First-principles data

With optB88-vdW, we obtain for BaSiGe (I41md) (remark: doubtful: it includes the strain energy of another functional's geometry) an energy of mixing from BaGe2 and BaSi2 in the I41/amd structure of 14.85 meV/atom.